DFT results

low-density amorphous InGaZnO4 (4.75 g/cm³), 12 O atoms (those within 4 Å of the defect) at interstitial H (charge -1; as H on metal; nearest metals Zn at 1.7 Å, In at 2.1 Å, Zn at 2.9 Å, In at 2.9 Å and Ga at 3.3 Å) by DFT-r2SCAN (remark: not checked against measurements; a learned potential made the glass; usually not the lowest form at this charge; without the cell's charged background, about 0.2 eV higher per unit of positive charge) => average defect-induced change in the initial-state O 1s binding energy of the same atoms -0.27 eV